Computed values

Formula & Symmetry & Theory & Result \\
\hline
Na2Mg2(SO4)3 & C2/c & r2SCAN & mean Bader charge on sodium atoms 0.90 e; mean Bader charge on magnesium atoms 1.80 e; mean Bader charge on sulfur atoms 4.14 e; mean Bader charge on oxygen atoms -1.48 e \\
CoGeTeO6 & P-31c & r2SCAN+U & B/G ratio 2.07; P-wave velocity VP 6.46 km s⁻¹; vt 3.50 km s⁻¹; mean sound velocity vm 3.91 km s⁻¹; Debye temperature θD 526 K; κL,min 1.5 W m⁻¹ K⁻¹ \\